Calculated properties

Task: estimate the MEAM (force field) result for rhombohedral Cu$_{6}$Pt (R-3m, rhombohedral) (remark: without LO-TO splitting).
Answer: top optical phonon 269 cm-1

Q: What does GGA-PBEsol give for Ta3AsP2 (P-6m2) (remark: without LO-TO splitting)?
A: The top optical phonon is 401 cm-1.

Q: What does GGA-PBEsol give for tetragonal Ag$_{5}$InSr (I-4m2, tetragonal) (remark: without LO-TO splitting)?
A: The top optical phonon is 197 cm-1.

Q: What does PET-OMAD-S (machine-learned potential) give for Hf2Mo3Ge4 (P21/c) (remark: without LO-TO splitting)?
A: The top optical phonon is 301 cm-1.